Calculated properties

RPBE run on ruthenium at a Σ19 [1-10](116) symmetrical tilt grain boundary in body-centered cubic molybdenum, solute concentration per unit boundary area: 1.63 nm⁻² (remark: the same calculation in r2SCAN missed its lab check) finished: minimum segregation energy over all sites, relative to the most stable bulk Mo site (negative if bound) = -1.06 eV